DFT results

the reaction Ru(C6H6)(chd)* → Ru(cyclo[CCHCHCHCHCH])(chd)* + H* on Ru(10-15), chd: 1,3-cyclohexadiene; r2SCAN+rVV10//rev-vdW-DF2 (remark: the same calculation in rev-vdW-DF2 missed its lab check); activation energy (Ea) relative to the adsorbed reactant state 0.24 eV; ETS − E(gas-phase reactant) -4.44 eV
the reaction Al(CH3CH(CH2)CH3)(EtCp)* → Al(EtCp)* + CH3CH(CH2)CH3* on Al/Ir-terminated IrAl(110); optB88-vdW//rev-vdW-DF2 (remark: the same calculation in rev-vdW-DF2 missed its lab check; a much lower path may exist); activation energy (Ea) relative to the adsorbed reactant state 1.46 eV
CH3N* dissociation to CH3* + N* on the Al3Sc(111) surface exposing both Al and Sc; RPBE//rev-vdW-DF2; activation energy (Ea) relative to the adsorbed reactant state 1.90 eV
dissociation of adsorbed SiH3OCH3 into adsorbed CH3O and SiH3 on the Si-terminated NbSi2(10-12) surface; r2SCAN+rVV10//rev-vdW-DF2 (remark: the same calculation in rev-vdW-DF2 missed its lab check; the barrier may be too low, as DFT didn't follow the whole path); activation energy (Ea) relative to the adsorbed reactant state 0.27 eV; ETS − E(gas-phase reactant) -1.00 eV
the reaction Ti(CH3CH(CH2)CH3)(N(CH3)2)2Cl* → Ti(N(CH3)2)2Cl* + CH3CH(CH2)CH3* on Al-terminated γ-TiAl(110); RPBE//rev-vdW-DF2 (remark: may include the slab's own magnetism; the program warned about an electronic state); activation energy (Ea) relative to the adsorbed reactant state 0.31 eV
the reaction NH2* → NH* + H* on Ni-terminated δ-Ni2Si(100) (axes b < a < c); r2SCAN+rVV10//rev-vdW-DF2 (remark: the same calculation in rev-vdW-DF2 missed its lab check); activation energy (Ea) relative to the adsorbed reactant state 1.62 eV
elementary step cyclo[CH2CH2CH2CH2CH2CH]* → cyclo[CH2CH2CH2CH2CHCH]* + H* on the Mo(321) surface; RPBE//rev-vdW-DF2; activation energy (Ea) relative to the adsorbed reactant state 0.36 eV
dissociation of adsorbed IrF into Ir and F adatoms on Si-terminated IrSi(011) (lattice constants b < a < c); rev-vdW-DF2 (remark: this method missed its lab check; the saddle has no imaginary mode on a rigid slab; an earlier saddle may be higher); activation energy (Ea) relative to the adsorbed reactant state 0.52 eV